First-principles data

Si2GeC in P-4m2 / PBEsol (remark: doubtful: the cell and its end members may not have kept one structure) / energy relative to the composition-weighted average of SiC and SiGe in their F-43m forms: 411.3 meV atom⁻¹
Si4GeC3 in P-43m / AM05 (remark: doubtful: it includes the strain energy of another functional's geometry) / energy relative to the composition-weighted average of SiC and SiGe in their F-43m forms: 394.9 meV atom⁻¹